Computed values

## breakup of surface-bound SiHF3 into surface-bound SiHF2 and F fragments on (021)-oriented, Si-terminated C49 TiSi2 (crystal axes chosen so that a < c < b)
r2SCAN+rVV10//rev-vdW-DF2 results
remark: the same calculation in rev-vdW-DF2 missed its lab check
activation barrier relative to the adsorbed reactant: 0.55 eV
transition-state energy referenced to the vapour-phase reactant: 0.32 eV

## amorphous Al2O3 film on bixbyite-phase In2O3(001), O atom (bonded to 4 In at 2.11 to 2.26 Å; 2.4 Å into the bixbyite In2O3 from the interface) in a stack
HSE06 ΔSCF results
remark: atoms' shifts narrowly missed their lab check; one small model of the interface
core-level O 1s binding-energy shift (relative to the mean line inside the bixbyite In2O3): 0.02 eV

## Sn(NMe2)4 adsorbed on TiN(111), with a full layer of O in the places of the next N, associative (non-dissociative) adsorption at 1.08 nm⁻²
rev-vdW-DF2 results
remark: an idealized termination; a bond of the surface opens
closest bonding distance of adsorbate N to surface Ti: 2.29 Å

## Ge(100)-(2×1), with one H on each dimer atom, band of the skeletal bend at N bonded to two C and Hf (mixed with the skeletal bend at Hf bonded to Ge and three N; N-C stretch of CH3 bonded to N; the highest in wavenumber of 3 such; one mode per cell) at the reacting site after the step Ge-H* + Hf(NEtMe)4 → Ge-Hf(NEtMe)3* + HNEtMe, 1.3 nm² cell
DFT (PBEsol) results
remark: not checked against measurements; the product may have lower forms; rough, from few k-points
I_IR per cell (in-plane, x + y): 20 km/mol

## AlTa3C2 MAX phase, (0001) surface orientation, [11-20] transport direction, no grain boundaries, purely diffuse surface scattering
r2SCAN + a Boltzmann size-effect model results
remark: not checked against measurements; its bulk resistivity comes from a calculation that missed its lab check
ρ_film (5 nm, 295 K): 65.6 μΩ-cm
ρ_film (10 nm, 295 K): 47.6 μΩ-cm
ρ_film (20 nm, 295 K): 36.7 μΩ-cm

## Zr–N bond cleavage in ZrF3-NHZr(OH)3 (a cluster model of an oxidized zirconium nitride surface) by OH⁻ in aqueous solution, 3 more waters included explicitly, 1 mol dm⁻³ etchant, proceeds by hydrolysis
PBE0-D3(BJ)/SMD//B3LYP-D4 results
remark: this method missed its lab check; the change with temperature is unreliable; the metal has fewer neighbors than in many solids, so may react far more easily than its film; the metal may hold too few waters; ωB97M-V's barriers on metals are below measured ones; forms with a further bridge, which can be much lower, were left out
log10 of the per-bond transition state theory rate in s⁻¹ at 80 °C in 1 M etchant: 7.2

## a 3-atom Rh cluster on Ru(0001), unreacted with the surface
RPBE results
remark: the same calculation in r2SCAN+rVV10 missed its lab check
energy of the heaped or upright form less the flat-lying form: 1.96 eV

## Se + Ru system (two neutral atoms in free space), lowest-energy state found, classical scattering from the repulsive branch, as a function of c.m. collision energy
scalar-relativistic PBE0 results
remark: not checked against measurements
transport cross-section σ_tr at E = 100 eV: 4.44 Å²
transport cross-section σ_tr at E = 300 eV: 2.89 Å²
transport cross-section σ_tr at E = 1000 eV: 1.56 Å²
transport cross-section σ_tr at E = 3000 eV: 0.829 Å²

## low-density amorphous InGaZnO4 (4.75 g/cm³), Zn atom (bonded to 4 O; 2.64 Å from the defect) at interstitial H (charge -1; as a hydroxyl; nearest metals Zn at 2.5 Å, In at 2.6 Å, Zn at 2.6 Å, In at 3.0 Å and Zn at 3.0 Å)
r2SCAN meta-GGA results
remark: not checked against measurements; a learned potential made the glass; it may ionize in a larger cell; metals trap two of the electrons, and in HSE06 such forms are almost never as stable as charge +1; without the cell's charged background, about 0.2 eV higher per unit of positive charge; with the core hole its sign may differ
initial-state ΔBE(Zn 1s) vs. the Zn mean in the defect-free film: -0.06 eV
initial-state ΔBE(Zn 1s) vs. the same atom without the defect: 0.35 eV

## amorphous SiO2 with 4.1 OH/nm², tetrakis(dimethylamido)hafnium adsorbed on a full inhibitor layer of benzotriazole (bound by benzotriazole + OH* → C6H4N3* + H2O; 2.1 per nm²), A = 1.45 nm² per cell
transition-state theory on r2SCAN+rVV10 results
remark: not checked against measurements; one patch of a glass that a learned potential made; the slab has a lower form; with estimated vibrations
Arrhenius E_des for intact molecular desorption at 250 °C: 0.75 eV
log10 of the pre-exponential for desorption of the adsorbed molecule without reaction, in s⁻¹, at 250 °C: 19.1
log10 of the first-order rate constant for molecular desorption in s⁻¹ at 150 °C: 10.2
log10 of the first-order rate constant for molecular desorption in s⁻¹ at 250 °C: 11.9
log10 of the first-order rate constant for molecular desorption in s⁻¹ at 350 °C: 13.0

## Ge DB (Si3≡Ge•) near the relaxed-Si0.75Ge0.25(001)/SiO2 interface, 0.5 Å into the Si0.75Ge0.25 from interface 2, total charge 0, reaction: Ge• + H2 → Ge-H + H
HSE06 + transition-state theory with a kT/h prefactor results
remark: one path at one site in one model; the released atom ends up bonded, not free; this method missed its lab check
decadic logarithm of the ZPVE-corrected rate constant of the reverse reaction in s⁻¹ at 125 °C: 2.2
decadic logarithm of the ZPVE-corrected rate constant of the reverse reaction in s⁻¹ at 400 °C: 6.8

## gas-phase protolysis CoCp(CO)2 + CH3OH → Co(CH3O)(CO)2 + CpH
PBE0-D3(BJ)//ωB97X-D3(BJ) results
remark: the same calculation in ωB97M-V missed its lab check on activation energies
ΔH‡(298 K) relative to separated reactants on the singlet surface: 142.1 kJ/mol

## subsurface nitrogen occupying an interstitial position in Pt(111), 2.1 N atoms/nm², lowest-energy site 2.15–4.3 Å below the surface
rev-vdW-DF2 results
remark: this method missed its lab check on pure metals
N absorption energy E_abs referenced to gas-phase NH3 − 3/2 H2 (negative values are exothermic): 2.64 eV
energy relative to the adsorbed state N*: 1.63 eV

## amorphous 10:1:1 indium-gallium-zinc oxide, O atom (bonded to 4 In; 2.99 Å from the defect) at interstitial H (charge -1; as H on metal; nearest metals In at 1.8 Å, In at 2.1 Å, In at 2.8 Å, In at 2.8 Å and In at 2.8 Å)
r2SCAN meta-GGA results
remark: such values missed their lab check; a learned potential made the glass; usually not the lowest form at this charge
¹⁷O C_Q: -2.18 MHz
electric-field-gradient (EFG) asymmetry η: 0.80

## (0001)-oriented α-Al2O3 with a hydroxylated surface (15.3 bridging OH sites/nm²), band of the bend of OH bonded to two Al (mixed with the bend of OH bonded to two Al and Hf; the 2nd highest in wavenumber of 3 such; one mode per cell) at the reacting site after the step O-H* + Hf(OMe)4 → O-Hf(OMe)3* + MeOH, in-plane cell area of 1.4 nm²
rev-vdW-DF2 results
remark: not checked against measurements; the product may have lower forms
IR band intensity per simulation cell (electric field along the surface normal): 0.0 km/mol

## amorphous 2:1:1 indium-gallium-zinc oxide, O atom (bonded to 1 In, 1 Ga and 2 Zn; 3.08 Å from the defect) at interstitial H (charge -1; as H on metal; nearest metals Zn at 1.6 Å, Zn at 1.7 Å, In at 2.6 Å, Ga at 2.9 Å and Zn at 3.2 Å)
r2SCAN meta-GGA results
remark: not checked against measurements; a learned potential made the glass; usually not the lowest form at this charge; includes a lasting rearrangement of the glass; without the cell's charged background, about 0.2 eV higher per unit of positive charge; with the core hole its sign may differ
initial-state ΔBE(O 1s) vs. the O mean in the defect-free film: 0.19 eV
initial-state ΔBE(O 1s) vs. the same atom without the defect: 0.28 eV

## monoclinic ZrO2 (P21/c), interstitial Co
HSE06 hybrid DFT results
remark: a lower state may be missing; less sure for a partly filled d or f shell; the host's gap may be too narrow; this method missed its lab check
(3+/2+) defect level above the top of the valence band: 1.26 eV
(3+/2+) defect level below the bottom of the conduction band: 4.01 eV
(2+/1+) defect level above the top of the valence band: 3.10 eV
(2+/1+) defect level below the bottom of the conduction band: 2.17 eV
(1+/0) defect level above the top of the valence band: 4.43 eV
(1+/0) defect level below the bottom of the conduction band: 0.84 eV

## RhLaGe3 (I4mm, #107), r2SCAN-relaxed structure
r2SCAN + Boltzmann transport with a constant mean free path results
remark: this method missed its lab check; the bands' parts of the mean Hall coefficient nearly cancel, so unequal scattering could change even its sign
weak-field ordinary Hall coefficient at 295 K with the magnetic field along the a axis: 0.817 ×10⁻¹⁰ m³/C
initial slope dρ_H/dB of the ordinary Hall resistivity at 295 K for B ∥ c (negative if electron-like): 4.02 ×10⁻¹⁰ m³/C
ordinary Hall coefficient R_0 in the weak-field limit at 295 K, averaged over directions (negative for electron-like carriers): 1.88 ×10⁻¹⁰ m³/C

## gas-phase reaction Ir(cod)Cp → Ir(cyclo[CH2CH2CHCHCH2CHCHCH])Cp + H, cod: 1,5-cyclooctadiene
PBE0-D3(BJ) results
remark: not checked against measurements
molar enthalpy of reaction at 298 K: 367.8 kJ/mol
entropy change of the reaction at 298 K and 1 bar: 128 J/(mol K)

## gaseous ZrCl2I, name: dichloroiodozirconium
PBE0-D3(BJ)//ωB97X-D3(BJ) results
remark: not checked against measurements; a ground state's spin is unsure
adiabatic electron affinity: 1.57 eV

## the reaction Mo(PhEt)2* → Mo(cyclo[C(CHCH3)CHCHCHCHCH])(PhEt)* + H* on Mo(110) precovered with 9.1 H per nm², 1.75 nm² cell, PhEt: ethylbenzene
harmonic transition-state theory on r2SCAN+rVV10//rev-vdW-DF2 results
remark: the same calculation in rev-vdW-DF2 missed its lab check on clean surfaces' barriers; may be too fast, as any rise to the separated fragments isn't counted
log10 of the forward rate coefficient in s⁻¹ at 200 °C: 11.9
log10 of the forward rate coefficient in s⁻¹ at 300 °C: 12.1
log10 of the forward rate coefficient in s⁻¹ at 400 °C: 12.3

## monoclinic HfO2 (P21/c), interstitial Ir, net spin 1 μB at charge +2 and 0 μB at charge +1
HSE06 hybrid DFT results
ΔQ in the one-dimensional configuration coordinate diagram (+2/+1): 2.55 amu^½ Å
peak atomic displacement for the +2/+1 charge-state pair: 0.16 Å

## wurtzite GaN with 4.17% Zn on the cation sublattice and 4.17% O on the anion sublattice, unstressed, disorder represented by a single Ga46Zn2N46O2 quasirandom cell
r2SCAN+rVV10 results
average Z*_Born(O) for directions perpendicular to c: -2.55 e
average Born effective charge of O, ∥ c: -2.77 e

## first Ga-Sb hydrolysis transition state (GaSb cluster model GaCl2(H2O)-SbH2, aqueous), 3 further explicit waters, in pure water, hydrolysis; at this point: H transfer
ωB97M-V/SMD//B3LYP-D4 results
Ga-Sb Wiberg bond order (bond to the leaving group): 0.85
intrinsic atomic orbital (IAO) charge on the Ga center: 0.74 e
net atomic charge of the leaving Sb from IAO population analysis: 0.51 e

## gaseous MnI(CO)⁻, quartet, anion of: carbonyliodomanganese
ωB97X-D3(BJ) results
energy of zero-point vibrations: 0.213 eV
lowest harmonic vibrational frequency: 60 cm^-1
maximum harmonic wavenumber ν̃_max: 1811 cm^-1

## the gas-phase oxidative addition W(CO)5 + Si2H6 → W(SiH3)2(CO)5
transition-state theory with Eckart tunneling on r2SCAN-D4//ωB97X-D3(BJ) (ωB97X-V for some structures) results
remark: the same calculation in ωB97M-V missed its lab check on rates; overstated, as the saddle lies below the reactants; may be far slower at low pressure
decadic logarithm of the reaction rate constant in cm³ per molecule per second at 100 °C in the high-pressure limit: -12.0
decadic logarithm of the reaction rate constant in cm³ per molecule per second at 200 °C in the high-pressure limit: -12.4
decadic logarithm of the reaction rate constant in cm³ per molecule per second at 300 °C in the high-pressure limit: -12.7
decadic logarithm of the reaction rate constant in cm³ per molecule per second at 400 °C in the high-pressure limit: -12.9

## 2×1-reconstructed clean Si(001), reaction As (second layer) + Si (top layer) → As (top layer) + Si (second layer) (direct exchange between the top two layers; the two bonded atoms swap places directly, with no adatom or vacancy to help), A = 2.36 nm² per surface cell
transition-state theory on rev-vdW-DF2//r2SCAN+rVV10 results
remark: not checked against measurements; a bare dimer is flat rather than buckled in some state
log10(k/s⁻¹) at 400 °C: 5.3
log10(k/s⁻¹) at 600 °C: 7.1
log10(k/s⁻¹) at 800 °C: 8.2
log10(k/s⁻¹) at 1000 °C: 9.0

## the gas-phase dissociative ionization e⁻ + GaMe2(NH3) → GaMe(NH3)⁺ + CH3 + 2 e⁻
PBE0-D3(BJ)//ωB97X-D3(BJ) results
remark: not checked against measurements
0 K thermochemical threshold energy: 8.22 eV

## w-AlN(0001) parallel-plate capacitor (NbN(110) plates, shorted, V = 0), 8 cation planes thick, rock-salt NbN strained to fit the film, abrupt single-domain model, at the interface that the polarization points toward
r2SCAN+rVV10 results
remark: not checked against measurements
area-normalised count of contacts from film aluminum to electrode nitrogen: 6.0 per nm²
shortest distance from a film aluminum atom to an electrode nitrogen atom: 1.98 Å
average Al(film)–N(electrode) contact distance: 2.02 Å
area-normalised count of contacts from film aluminum to electrode niobium: 18.0 per nm²
shortest distance from a film aluminum atom to an electrode niobium atom: 2.62 Å
average Al(film)–Nb(electrode) contact distance: 2.93 Å

## amorphous oxide of In and Ga in the atomic ratio 1:1, O atom (bonded to 3 Ga; 2.93 Å from the defect) at an O vacancy (charge +2; the missing O was bonded to 1 In and 2 Ga; nearest metals Ga at 2.3 Å, Ga at 2.3 Å, Ga at 2.6 Å, Ga at 2.8 Å and In at 3.1 Å)
HSE06 on r2SCAN geometries results
remark: such values missed their lab check; a learned potential made the glass
¹⁷O C_Q: 6.76 MHz

## a-Si3N4 with 4.3 NH2/nm² and 4.3 NH/nm², TiBr4 adsorbed, A = 1.16 nm² per cell
optB88-vdW//r2SCAN+rVV10 results
remark: not checked against measurements; includes a surface proton's move; one patch of a glass that a learned potential made; the slab has a lower form
molecular adsorption energy (negative if bound): -1.75 eV

## MoO2Br adsorbed on Si-terminated Mo3Si(110)
r2SCAN+rVV10//rev-vdW-DF2 results
remark: the same calculation in rev-vdW-DF2 missed its lab check on binding energies
harmonic free energy of adsorption at 10 Pa and 200 °C: -3.08 eV
harmonic free energy of adsorption at 10 Pa and 300 °C: -2.77 eV
harmonic free energy of adsorption at 10 Pa and 400 °C: -2.47 eV